DFT results

Task: estimate the r2SCAN+rVV10 result for Al1 As2 K3 (P-1, No. 2).
Answer: enthalpy of formation -0.7 eV/atom

Q: What does r2SCAN+U give for CaInUCl6 (P-31c)?
A: The nearest-neighbour Ca–Cl distance is 2.74 Å, the nearest-neighbour U–Cl distance is 2.78 Å and the nearest-neighbour In–Cl distance is 3.21 Å.

Q: What does r²SCAN give for Li3CaCuN2 (Imma)?
A: The r²SCAN bandgap excluding SOC is 0.31 eV.

Q: What does r2SCAN+rVV10 give for Bi1 Cd1 I1 Se2 (C2/m, No. 12)?
A: The nearest-neighbour Bi–Se distance is 2.72 Å, the nearest-neighbour Cd–Se distance is 2.72 Å and the nearest-neighbour Cd–I distance is 2.95 Å.

Q: What does r²SCAN give for Cu2 Rh1 Sr1 (Pmmn, No. 59)?
A: The unscreened intraband plasma energy is 3.43 eV, the minimum unscreened plasma energy over polarizations is 1.95 eV, the first (lowest) plasmon energy is 6.72 eV, the solar absorptance of an opaque sample is 46 %, the VLT (10 nm film) is 27 % and the hyperbolic bandwidth is 0.00 eV.

Q: What does r²SCAN give for La2Ti2O7 pyrochlore?
A: The E_hull is 62 meV atom⁻¹, the energy of cohesion is 6.95 eV/atom and the mass per unit volume is 5.69 g cm⁻³.
Experiment gives La2Ti2O7 (P21) a density of 5.6 g/cm³.

Task: estimate the r²SCAN result for Y2Rh2Sn (C2/c).
Answer: average Bader volume of Y 16.0 Å^3, average Bader volume of Rh 24.6 Å^3 and average Bader volume of Sn 25.4 Å^3

Q: What does r²SCAN give for Cr2 Fe3 Ge2 (R3m, No. 160)?
A: The elastic stiffness constant C11 is 249 GPa, the elastic stiffness constant C12 is 88.7 GPa, the elastic stiffness constant C13 is 57.8 GPa, the elastic stiffness constant C33 is 166 GPa, the elastic stiffness constant C44 is 51.6 GPa and the elastic stiffness constant C14 is 37.8 GPa.

Q: What does r²SCAN give for FeCo5Ir6 (P2/m)?
A: The N(EF) including spin-orbit coupling is 0.85 per eV per atom and the spin-orbit-corrected cohesive energy E_coh is 5.48 eV/atom.

Task: estimate the r2SCAN+rVV10 result for C8H18I4Si2 (P-1).
Answer: nearest-neighbour C–H distance 1.09 Å, C–C nearest-neighbor distance 1.53 Å, nearest-neighbour Si–C distance 1.91 Å and nearest-neighbour Si–I distance 2.47 Å

Q: What does r²SCAN give for Hf4PdAl (I422)?
A: The Fermi-level density of states is 0.97 per eV per atom.

Task: estimate the r²SCAN result for Ge4 La2 Pt3 Zr1 (P-4m2, No. 115).
Answer: Fermi-level density of states 0.40 per eV per atom